DFT results

compound	symmetry	system	method	result
ZrWS2Se2	-	sheet	PBE	mean nearest-neighbour distance 2.510 angstrom; thickness between the outermost atoms 3.343 angstrom; unit-cell parameter a 3.486 angstrom; b lattice parameter 6.050 angstrom; average distance from the W site to its 6 nearest neighbors 2.521 angstrom
TaZrMoTe6	-	2D sheet	PBE	mean nearest-neighbour distance 2.797 angstrom; thickness between the outermost atoms 3.679 angstrom; unit-cell parameter a 6.419 angstrom; average distance from the Te site to its 3 nearest neighbors 2.822 angstrom
NbW2TiO8	Pmmm	uniaxial strain ∥ [010]: +3%, transverse dimensions constant	r2SCAN	mean nearest-neighbour distance 2.006 angstrom; shortest W nearest-neighbour distance 1.968 angstrom; longest W bond length in the first coordination shell 2.056 angstrom
Ni3Al	Pmmn	on the lattice of Cu3Al	PBEsol	mean nearest-neighbour distance 2.531 angstrom; average distance from the Ni site to its 12 nearest neighbors 2.567 angstrom
TiTaSi2	Pmc2_1	at the lattice parameters of ZrTiSi2	PBEsol	mean nearest-neighbour distance 2.534 angstrom; average distance from the Ta site to its 7 nearest neighbors 2.697 angstrom
rock-salt MgS	-	sheared by +5.4% between the [001] and [110] axes	PBE	mean nearest-neighbour distance 2.615 angstrom; shortest Mg nearest-neighbour distance 2.615 angstrom; longest Mg bond length in the first coordination shell 2.616 angstrom
AgAl	Pmmn	+2.4% biaxial strain in the (010) plane, other dimensions held	PBE	mean nearest-neighbour distance 2.772 angstrom; shortest Ag nearest-neighbour distance 2.772 angstrom; longest Ag bond length in the first coordination shell 3.174 angstrom
HfZrBr8	P2	on the lattice of HfZrCl8	PBE+D3(BJ)	mean nearest-neighbour distance 2.524 angstrom; average Br-site bond length (first coordination sphere) 2.618 angstrom
Al2AsPO8	I-4	+2.4% (001) biaxial strain, out-of-plane dimension fixed	PBEsol	mean nearest-neighbour distance 1.636 angstrom; shortest P nearest-neighbour distance 1.534 angstrom; longest P bond length in the first coordination shell 1.535 angstrom
GaNaS2	P-6m2	at the lattice parameters of InGaS2	PBE+D3(BJ)	mean nearest-neighbour distance 2.467 angstrom; average distance from the Na site to its 4 nearest neighbors 2.726 angstrom
BaSrNb2O6	Fm-3m	-2.25% biaxial strain in the (001) plane, other dimensions held	PBE	mean nearest-neighbour distance 2.173 angstrom; shortest Nb nearest-neighbour distance 1.998 angstrom; longest Nb bond length in the first coordination shell 2.044 angstrom
C	-	sheet, +3% biaxial strain in its plane	PBEsol	mean nearest-neighbour distance 1.463 angstrom; thickness between the outermost atoms 0.000 angstrom; shortest C nearest-neighbour distance 1.463 angstrom; longest C bond length in the first coordination shell 1.463 angstrom
ordered NiGe0.5Si0.5	Pmn2_1	uniaxial strain ∥ [001]: +1.5%, transverse dimensions constant	PBEsol	mean nearest-neighbour distance 2.302 angstrom; shortest Ni nearest-neighbour distance 2.264 angstrom; longest Ni bond length in the first coordination shell 2.822 angstrom
RuCoNi2	F-43m	on the lattice of MnCoNi2	PBEsol	mean nearest-neighbour distance 2.422 angstrom; average distance from the Ru site to its 8 nearest neighbors 2.422 angstrom
ZrWAs2O2	Cm	on the lattice of ZrWP2O2	PBE	mean nearest-neighbour distance 2.117 angstrom; average As-site bond length (first coordination sphere) 2.490 angstrom
Mo3SSe3Te2	-	2D sheet, biaxial strain ε_∥ = -0.5%	PBEsol	mean nearest-neighbour distance 2.511 angstrom; thickness between the outermost atoms 3.707 angstrom; shortest Te nearest-neighbour distance 2.686 angstrom; longest Te bond length in the first coordination shell 2.702 angstrom
Fe2CSe	Pmc21	on the lattice of Fe2CTe	PBEsol	mean nearest-neighbour distance 1.994 angstrom; average distance from the Se site to its 6 nearest neighbors 2.483 angstrom
In2O3	R-3	+1.8% shear strain between [0001] and [11-20]	r2SCAN	mean nearest-neighbour distance 2.121 angstrom; shortest O nearest-neighbour distance 2.107 angstrom; longest O bond length in the first coordination shell 2.354 angstrom
Sn5Ge3Si4	P3m1	uniaxial strain ∥ [1-100]: -4.5%, transverse dimensions constant	PBEsol	mean nearest-neighbour distance 2.485 angstrom; shortest Ge nearest-neighbour distance 2.415 angstrom; longest Ge bond length in the first coordination shell 2.628 angstrom
RuCo	R-3m	on the lattice of RuIr	PBEsol	mean nearest-neighbour distance 2.684 angstrom; average distance from the Co site to its 12 nearest neighbors 2.685 angstrom
SiO2	P6_222	+3% (10-10) biaxial strain, out-of-plane dimension fixed	PBEsol	mean nearest-neighbour distance 1.640 angstrom; shortest O nearest-neighbour distance 1.638 angstrom; longest O bond length in the first coordination shell 1.645 angstrom
pyrite-type RuS2	-	uniaxial strain ∥ [111]: -4.5%, transverse dimensions constant	PBE	mean nearest-neighbour distance 2.221 angstrom; shortest Ru nearest-neighbour distance 2.308 angstrom; longest Ru bond length in the first coordination shell 2.355 angstrom
PdPtFe3	P4mm	at the lattice parameters of Fe3PtNi	PBEsol	mean nearest-neighbour distance 2.511 angstrom; average distance from the Pd site to its 12 nearest neighbors 2.601 angstrom
TaAgO3	Pm-3m	at the lattice parameters of KTaO3	PBEsol	mean nearest-neighbour distance 2.160 angstrom; average distance from the Ag site to its 12 nearest neighbors 2.821 angstrom